First-principles data

- BaBiBO4 (space group P-1), neutral missing boron atom, 28-atom cell, from the pure elements: DFT-PBEsol defect formation energy 9.13 eV
- Y2ZnAl (space group P4/mmm), neutral missing yttrium atom, 32-atom cell, from the pure elements: DFT-r2SCAN defect formation energy 2.34 eV
- In3AlSb4 (space group Pm), neutral missing aluminum atom, 32-atom cell, from the pure elements: DFT-HSE06 (remark: doubtful: it includes the strain energy of another functional's geometry) defect formation energy 3.26 eV
- Ga6Te3Se2S (space group Cm), neutral missing selenium atom (site 2 of 2), 36-atom cell, from the pure elements: DFT (LDA) (remark: doubtful: it includes the strain energy of another functional's geometry) defect formation energy 3.04 eV
- Ca2Rh3CuSb4 (space group P-4m2), neutral hydrogen in an interstitial position, 30-atom cell, from the pure elements: MACE-MPA-0 (machine-learned potential) defect formation energy -0.11 eV
- MgY3Sc3Se8 (space group R-3m), neutral scandium interstitial, 30-atom cell, from the pure elements: MACE-MPA-0 (machine-learned potential) defect formation energy -0.27 eV
- La2Ni4P3 (space group I-4m2), neutral La interstitial, 36-atom cell, from the pure elements: r²SCAN+SOC (remark: doubtful: it includes the strain energy of another functional's geometry) defect formation energy 2.10 eV
- Fe5Co2Ni (space group Pm), neutral Ni vacancy, 32-atom cell, from the pure elements: DFT-r2SCAN defect formation energy 2.17 eV
- Co3NiAl4 (space group P4/mmm), neutral missing aluminum atom (next to 8 Co), 32-atom cell, from the pure elements: OFR2 (remark: doubtful: it includes the strain energy of another functional's geometry) defect formation energy 3.47 eV
- BaLaCuS2Se (space group Cmcm), neutral Cu-on-S antisite, 36-atom cell, from the pure elements: PET-MAD-S 1.6 (machine-learned potential) defect formation energy 4.77 eV
- CoCuSnBi (space group P3m1), neutral Cu vacancy, 36-atom cell, from the pure elements: PET-OMat-S (machine-learned potential) defect formation energy 0.45 eV
- Zr10FeSb5 (space group C2), neutral missing zirconium atom (15-fold site), 32-atom cell, from the pure elements: DFT-r2SCAN defect formation energy 2.27 eV
- Sc2Pt4AlGe (space group Amm2), neutral aluminum-on-platinum antisite defect (next to 2 Al, 1 Ge, 4 Pt and 4 Sc), 24-atom cell, from the pure elements: SevenNet-0 (machine-learned potential) defect formation energy 0.24 eV
- CaAu6Zn6 (space group P6/mmm), neutral Zn-on-Au antisite (15-fold site), 39-atom cell, from the pure elements: DFT-PBEsol defect formation energy 0.07 eV
- Mo2Re2S7Se (space group Pm), neutral selenium interstitial, 24-atom cell, from the pure elements: rVV10 (remark: doubtful: the cells may differ in a second way, such as a distortion that only some of them made, so their differences needn't come from the stated change) defect formation energy 2.98 eV
- Ca3Sb2S4Te2 (space group C2/m), neutral missing calcium atom (site 1 of 2), 33-atom cell, from the pure elements: PET-OMAD-S+D3(BJ) (machine-learned potential) defect formation energy 5.86 eV